Computed values

compound & symmetry & case & functional & result \\
\hline
silicon & - & Mg interstitial & HSE06 & distance between Mg and its nearest neighbor Si in the +2 charge state 2.49 angstrom; distance between Mg and its nearest neighbor Si in the +1 charge state 2.49 angstrom \\
zinc-blende GeSi & F-43m & Mg on Ge's site & HSE06 & distance between Mg and its nearest neighbor Si in the 0 charge state 2.47 angstrom; Mg dopant offset from the lattice site at q = 0 0.11 angstrom; distance between Mg and its nearest neighbor Si in the -1 charge state 2.47 angstrom; Mg dopant offset from the lattice site at q = -1 0.11 angstrom; distance between Mg and its nearest neighbor Si in the -2 charge state 2.44 angstrom; Mg dopant offset from the lattice site at q = -2 0.09 angstrom \\